{"formula": "reaction TiI4(g) + 3/2 Si2H6(g) → TiSi2(s) + SiI4(g) + 9/2 H2(g)", "xc": "ωB97M(2) with measured sublimation enthalpies and rev-vdW-DF2's formation energy of the solid", "remark": "the same calculation in ωB97M-V missed its lab check", "change in enthalpy on reaction, ΔH, at 298 K [eV]": -0.79}
{"formula": "net deposition reaction WCl5 (g) + 5⁄2 SiH4 (g) -> W (s) + 5⁄2 SiCl2 (g) + 5 H2 (g)", "xc": "ωB97M-V with measured sublimation enthalpies", "remark": "this method missed its lab check", "change in enthalpy on reaction, ΔH, at 298 K [eV]": -0.64}
{"formula": "reaction Ir(MeCp)(chd)(g) + 27/2 O2(g) → Ir(s) + 12 CO2(g) + 9/2 H2(g) + 3 H2O(g)", "case": "chd: 1,3-cyclohexadiene", "xc": "ωB97M-V with measured sublimation enthalpies", "remark": "this method missed its lab check", "change in enthalpy on reaction, ΔH, at 298 K [eV]": -57.29}
{"formula": "reaction NiCl2(g) → Ni(s) + Cl2(g)", "xc": "CCSD(T) with measured sublimation enthalpies", "change in enthalpy on reaction, ΔH, at 298 K [eV]": 0.78}
{"formula": "the reaction Ni(CH2CHCH2)Cp(g) + AlI3(g) → NiAl(s) + CpH(g) + 1/2 CH2CHCHCH2(g) + 1/2 C2H2(g) + 3/2 I2(g)", "xc": "ωB97M(2) with measured sublimation enthalpies and rev-vdW-DF2's formation energy of the solid", "remark": "the same calculation in ωB97M-V missed its lab check", "change in enthalpy on reaction, ΔH, at 298 K [eV]": 3.92}
{"formula": "the reaction Sc(acac)3(g) + SiH4(g) → ScSi(s) + 9/4 CH3C(O)CHCCH2(g) + 15/4 CO(g) + 23/4 H2(g)", "case": "acac: acetylacetonate", "xc": "ωB97M-V with measured sublimation enthalpies and rev-vdW-DF2's formation energy of the solid", "remark": "this method missed its lab check", "change in enthalpy on reaction, ΔH, at 298 K [eV]": 12.81}
{"formula": "reaction Cu(hfac)(cod)(g) + 3/2 [AlI3]2(g) + 7/2 H2(g) → CuAl2(s) + Al(hfac)I2(g) + cod(g) + 7 HI(g)", "case": "cod: 1,5-cyclooctadiene, hfac: hexafluoroacetylacetonate", "xc": "ωB97M-V with measured sublimation enthalpies and rev-vdW-DF2's formation energy of the solid", "remark": "this method missed its lab check", "change in enthalpy on reaction, ΔH, at 298 K [eV]": 5.67}
{"formula": "the reaction Cu(P(CH3)3)Cp(g) + 1/2 N2H4(g) → Cu(s) + CpH(g) + P(CH3)3(g) + 1/2 NHNH(g)", "xc": "ωB97M-V with measured sublimation enthalpies", "remark": "this method missed its lab check", "change in enthalpy on reaction, ΔH, at 298 K [eV]": 0.34}